Calculated properties

formula; space group; case; theory; density of states within about 0.2 eV of the Fermi level [states/eV per atom]
PtSbAs; P2₁/c, #14; (110) surface plane, 8.8 Å thin film; BEEF-vdW; 0.369